DFT results

* tetragonal Co4Ge5 in P-4c2, tetragonal: HSE06 theoretical VBM–CBM gap 0.0 eV
* tetragonal Hf3In in I4/mmm, tetragonal: r²SCAN theoretical fundamental gap including spin–orbit effects 0.00 eV
* C9H5AsS2 in P21/c: r2SCAN+rVV10 E_hull 274 meV/atom, crystal binding energy relative to isolated atoms 5.16 eV/atom, density 1.97 g/cm³
* triclinic Li2Cr5(PO4)4 in P-1, triclinic: r2SCAN+U mean Bader basin volume V_Bader of Li 3.6 Å3, mean Bader basin volume V_Bader of Cr 11.9 Å3, mean Bader basin volume V_Bader of P 2.8 Å3, mean Bader basin volume V_Bader of O 15.4 Å3
* MgV2O2F6 in P1: r2SCAN+U average volume per atom 14 Å^3/atom
* Na3UGe2Se6 in C2/m: r2SCAN+rVV10 number of electrons in occupied 4p states per Se atom 4.6, barycentre of the filled part of the Se 4p band referenced to the valence band edge Ev -2.24 eV
* hexagonal Sc3FeGa3Sn2 in P-62m, hexagonal: r²SCAN density of states at the Fermi level with spin-orbit coupling 0.15 per eV per atom
* V5W5Mo2 in C2/m: r²SCAN ρλ along the worst axis 9.10 ×10⁻¹⁶ Ω m²
* monoclinic VOF3 (vanadium oxytrifluoride) in P21/c, monoclinic: r2SCAN+rVV10 shifted to the HSE06 gap n(0) 1.76, high-frequency dielectric constant ε∞ 3.09, index of refraction at 589 nm 1.79, birefringence Δn at long wavelengths 0.193, double refraction for 589 nm light 0.207, Abbe's number 34
* PdSnTe3 in C2/m: r2SCAN+rVV10 shortest Pd–Te bond length 2.63 Å, shortest Sn–Te bond length 2.75 Å
* rhombohedral Ca2Rh3Si in R-3m, rhombohedral: r²SCAN σ_abs/V for a small spherical nanoparticle in water at λ = 400–700 nm 18 μm²/μm³, σ_abs/V for a small spherical nanoparticle in water at λ = 700–1350 nm 5.3 μm²/μm³
* orthorhombic SrCo2Si2 in Cmcm, orthorhombic: r²SCAN average volume per atom 18 Å^3/atom
* cubic Re2Co21B6 in Fm-3m, cubic: r²SCAN CIELAB lightness L* 82, a* (CIELAB colour) 0.00, CIE 1976 b* coordinate 4, chroma C* 4
* Ca2Rh5ZnSi2 in P4/mbm: r²SCAN imaginary part of the interband dielectric function at 0.5 eV 59, imaginary part of the interband dielectric function at 0.75 eV 39, imaginary part of the interband dielectric function at 1 eV 27, imaginary part of the interband dielectric function at 1.25 eV 25, imaginary part of the interband dielectric function at 1.5 eV 21, imaginary part of the interband dielectric function at 2 eV 21
* cubic Ru2ZnSn in Fm-3m, cubic: r²SCAN abs(m_spin) on Ru (SOC) 0.22 μ_B, total spin magnetization with SOC 0.46 μB per formula unit
* monoclinic C18H13BrO2S in P21, monoclinic: r2SCAN+rVV10 hole eff. mass (a direction) 4.9 mₑ
* Ta6Nb5W in Immm: r²SCAN (remark: metallic, and in good metals electrons carry most of the heat) Pugh's ductility index (B/G) 3.66, longitudinal speed of sound 4.47 km s⁻¹, transverse sound velocity 2.00 km s⁻¹, average speed of sound 2.26 km s⁻¹, characteristic Debye temperature Θ 257 K, amorphous limit of the lattice thermal conductivity 0.69 W/m·K
* tetragonal La2Ni4CuGa3 in P-4m2, tetragonal: r²SCAN number of electrons in occupied 5d states per La atom 2.2, centre of gravity of the occupied La 5d states with respect to the Fermi energy -2.64 eV, number of electrons in occupied 4f states per La atom 0.2, centre of gravity of the occupied La 4f states with respect to the Fermi energy -1.73 eV, number of electrons in occupied 3d states per Ni atom 8.9, centre of gravity of the occupied Ni 3d states with respect to the Fermi energy -1.78 eV
* orthorhombic Ni4Cu3Ge in Pmma, orthorhombic: r²SCAN ρλ along the worst axis 13.9 ×10⁻¹⁶ Ω m²
* hexagonal Pr2Co7B3 in P6/mmm, hexagonal: r²SCAN number of electrons in occupied 5d states per Pr atom 2.5, centre of gravity of the occupied Pr 5d states with respect to the Fermi energy -2.90 eV, number of electrons in occupied 3d states per Co atom 7.8, centre of gravity of the occupied Co 3d states with respect to the Fermi energy -2.28 eV, number of electrons in occupied 2p states per B atom 2.6, centre of gravity of the occupied B 2p states with respect to the Fermi energy -3.82 eV
* ThMn12-type YFe12: r²SCAN fractional change in magnetic moment per fractional change in volume 0.57, bulk modulus 135 GPa
* orthorhombic Rb2VCl6 in Immm, orthorhombic: r2SCAN+U+rVV10 shifted to the HSE06 gap n(0) 1.90, high-frequency dielectric constant ε∞ 3.60, index of refraction at 589 nm 2.00, birefringence Δn at long wavelengths 0.054, double refraction for 589 nm light 0.075, photon energy at which the direct absorption coefficient reaches 1 μm⁻¹ 2.70 eV
* cubic FeRh6Ir in Fm-3m, cubic: r²SCAN maximum spin moment within an atomic sphere 3.49 μ_B
* monoclinic PbYF7 in P21, monoclinic: r²SCAN number of electrons in occupied 2p states per F atom 5.5, barycentre of the filled part of the F 2p band referenced to the valence band edge Ev -1.48 eV